Calculated properties

DD-PBE0 on HSE06 geometries run on monoclinic HfO2, Ti atom occupying a Hf lattice site (Ti_Hf), charge +1, spin 1/2, about C1 symmetry, nucleus: O with 3 Hf at 2.03 to 2.18 Å, 2.76 Å from the atom with the most spin (remark: the sign means little, as η is near 1) finished: oxygen-17 quadrupole coupling constant (QCC) = -1.29 MHz
r2SCAN on HSE06 geometries run on α-quartz SiO2 in P3221, C atom occupying a Si lattice site (C_Si), charge -1, spin 1/2, about C1 symmetry, nucleus: O with 1 C at 1.36 Å and 1 Si at 1.63 Å, 1.36 Å from the atom with the most spin, the lower in isotropic coupling's size of 2 such (remark: this charge is never the stable one) finished: oxygen-17 quadrupole coupling constant (QCC) = -9.07 MHz, Voronoi spin population of the atom = 0.092 electrons
PBEsol on HSE06 geometries run on alpha-Al2O3 in R-3c, interstitial Cu, charge 0, spin 1/2, about C1 symmetry, nucleus: O with 3 Al at 1.80 to 1.89 Å and 1 Cu at 2.03 Å, 2.45 Å from the atom with the most spin (remark: this charge is never the stable one; the sign means little, as η is near 1) finished: oxygen-17 quadrupole coupling constant (QCC) = -1.76 MHz